* CuPd5Te8 (space group F-43m, #216): r2SCAN+rVV10 DOS(E_F) (with SOC) 0.58 per eV per atom
* Nb2Ni2Ru (space group P4/mbm, #127): r2SCAN elastic constant C11 345 GPa, elastic constant C12 194 GPa, elastic constant C13 184 GPa, elastic constant C33 324 GPa, elastic constant C44 90.8 GPa, elastic constant C66 110 GPa